According to DFT (PBEsol), Zn on the Al site in Al₃Pt₂Y [#164] (sublattice concentration 1/27) has a substitution energy of 0.46 eV.
At the r2SCAN+D3(BJ) level, Cd on the Al site in Al₂GaC [#194] (sublattice concentration 1/36) shows a substitution energy of 2.56 eV.
According to HSE06 hybrid DFT, In on the Zn site in ZnPdLaGe₂ [#119] (sublattice concentration 1/5) has a substitution energy of 0.52 eV.
At the r2SCAN meta-GGA level, N substituting for Ge in GeSi5 [Pmn21] (1 in 4) shows a substitution energy of 1.44 eV.
According to PET-OMAD-S (machine-learned potential), Lu substituting for Sc in Sc2PdAu [P4/mmm] (1 in 16) has a substitution energy of 0.03 eV.
At the DFT (PBEsol) level, Pb substituting for Sb (4-fold site) in Sr2Ag4BiSb3 [P-4m2] (1 in 12) (remark: doubtful) shows a substitution energy of 0.16 eV.
At the r2SCAN+SOC level, Cl on the S site (site 4 of 4) in SnPb₆S₇ [#71] (sublattice concentration 1/14) (remark: doubtful) shows a substitution energy of -0.40 eV.
At the HSE06 hybrid DFT level, Bi on the Al site in double perovskite strontium aluminum tantalate [#225] (sublattice concentration 1/4) (remark: doubtful: it includes the strain energy of another functional's geometry) shows a substitution energy of 8.70 eV.